Simulation summary

We ran HSE06 on silicon-substituted tetragonal ZrO₂ (P42/nmc) with a cation doping level of 12.5% and sequential dopant filling of adjacent cation layers parallel to (100) of the ferroelectric phase (relaxed lattice, Zr₂₈Si₄O₆₄ simulation cell) (remark: not checked against measurements; the tetragonal cell is distorted, and is tetragonal only on average) and found that its one third of the trace of the optical dielectric tensor is 4.49.
We ran r2SCAN on an O atom (bonded to 3 In and 1 Ga; 2.98 Å from the defect) at an O vacancy holding two H (charge 0; as two H on metals; the missing O was bonded to 4 In; nearest metals In at 2.1 Å, In at 2.2 Å, In at 2.6 Å, In at 2.6 Å and In at 3.5 Å) in amorphous In-Ga oxide (In:Ga = 2:1) (remark: not checked against measurements; a learned potential made the glass; with the core hole its sign may differ) and found that its initial-state oxygen 1s core-electron binding energy minus its mean value in the film without defects is 0.14 eV and its defect-induced initial-state shift in the O 1s binding energy of the same atom is 0.04 eV.
When N,N'-diisopropylformamidine adsorbed on hydroxylated α-Al2O3(0001), with 15.3 bridging OH per nm² (coverage 0.73 per nm², intact) is calculated with r2SCAN+rVV10, the deformation energy of the surface is 0.15 eV, the E_def(adsorbate) is 0.21 eV, the interaction term of the adsorption energy, with adsorbate and surface in their deformed geometries is -1.40 eV and the nonlocal dispersion contribution to the adsorption energy is -0.51 eV.
We ran r2SCAN on substitutional N at the O site in a-InGaZnO with In:Ga:Zn = 10:1:1 (threefold O site in the pristine host, with Ga at 1.84 Å and In at 2.04 and 2.14 Å) (remark: a learned potential made the glass; not checked against measurements, and a related check on crystals missed; one site in one model) and found that its reaction energy for filling the oxygen vacancy with ½N₂ (charge state 0 → -1, Fermi level at the CBM, negative if favorable) is 1.02 eV and its reaction energy for filling the oxygen vacancy with ½N₂ (charge state +2 → -1, Fermi level at the CBM, negative if favorable) is 1.42 eV.
We ran r2SCAN+rVV10 on the band of the antisymmetric deformation of CH3 bonded to Si (4 modes per cell) at the reacting site after the step N-H* + SiMe3(NMe2) → N-SiMe2(NMe2)* + CH4 on (0001) face of beta-Si₃N₄ carrying 6.0 NH₂ sites and 6.0 NH sites per nm² (1.5 nm² supercell) (remark: such values missed their lab check in r2SCAN+rVV10; the product may have lower forms) and found that its intensity-weighted average harmonic wavenumber is 1453 cm⁻¹ and its harmonic vibrational frequency upon H-to-D isotopic substitution is 1046 cm⁻¹.
When a hafnium substitutional on niobium in trigonal lithium niobate is calculated with r2SCAN with HSE06 band edges (remark: a further charge may be stable; this method missed its lab check), the most positive thermodynamically stable charge state is 3 e and the lowest thermodynamically stable charge state is -1 e.
We ran RPBE on a single Ru adatom on the Rh(100) surface (remark: the same calculation in r2SCAN+rVV10 missed its lab check on barriers; functionals disagree on its spin) and found that its adatom migration barrier for hopping in the most favourable direction is 0.932 eV and its barrier for replacement of a surface-layer atom by the adatom (exchange process) is 0.920 eV.
We ran rev-vdW-DF2//r2SCAN+rVV10 on the reaction [C4H10O3P]* + Ru(chd)(CO)3 → [C4H10O3P]Ru(chd)(CO)2* + CO (Ru(chd)(CO)3 = tricarbonyl(1,3-cyclohexadiene)ruthenium) at a full inhibitor layer of butylphosphonic acid (bound by BuPO3H2 + OH* → PC4H10O3* + H2O; 3.4 per nm²), less one molecule per cell, on amorphous SiO2 with 4.1 OH per nm² (1.45 nm² cell) (remark: not checked against measurements; one patch of a glass that a learned potential made; the slab has a lower form) and found that its ΔEr for forming the adsorbed products from the non-interacting reactants is 0.62 eV and its ΔE_rxn (separated reactants → separated products) is 0.81 eV.